crystal & symmetry & case & functional & remark & result \\
\hline
BiBr$_{6}$RbSr & P312 & - & DFT (LDA) & - & computed band gap 3.4 eV \\
PtRh$_{2}$Ru & I-4m2 & uniaxially strained by +1.5% along [001] & WC & - & volume 14 Å³/atom \\
HfLaO$_{6}$Sb & P312 & - & DFT-PBEsol & - & electron effective mass 0.53 m_e \\
rocksalt CaSe & Fm-3m & - & DFT-PBEsol & - & volume 25 Å³/atom \\
Ga$_{4}$ScTa$_{2}$ & I4/mmm & - & MACE-MPA-0 (machine-learned potential) & - & volume 17 Å³/atom \\
Al$_{2}$AsB$_{3}$P$_{4}$ & R3m & - & DFT-HSE06 & - & computed band gap 1.1 eV \\
TiIn3N4 & Pm & - & DFT-HSE06 & - & computed band gap 0.0 eV \\
NbTaSi2C4 & P3m1 & -1.6% uniaxial strain along [11-20] & r²SCAN+SOC & - & density of states within about 0.2 eV of the Fermi level 0.355 states/eV per atom; energy relative to the unstrained cell 3.497 meV/atom; uniaxial stress, positive in tension -5.719 GPa \\
NOTa & I4$_{1}$md & - & PET-OMat-S (machine-learned potential) & - & mean lattice thermal conductivity at 300 K 11.28 W/(m K); lattice thermal conductivity across the c axis at 300 K 13.99 W/(m K); lattice thermal conductivity along the c axis at 300 K 5.839 W/(m K); mean lattice thermal conductivity at 300 K with a single isotope of each element 11.28 W/(m K) \\
Al$_{2}$Ni$_{5}$Pt$_{3}$ & Pm & - & DFT-PBEsol & - & longitudinal speed of sound in a polycrystal 5.069 km/s; transverse speed of sound in a polycrystal 2.420 km/s; elastic Debye temperature 350.2 K \\
antiperovskite OPbSr$_{3}$ & Pm-3m & under biaxial strain of +2% in the (110) plane, other dimensions fixed & DFT-r2SCAN & - & lowest optical phonon at the zone centre (negative if imaginary) 56.98 cm⁻¹ \\
CaNi3ZnAl & P2/m & -1.5% uniaxial strain along [100], other dimensions held & PET-OMat-S (machine-learned potential) & without LO-TO splitting & highest zone-center phonon 375 cm-1 \\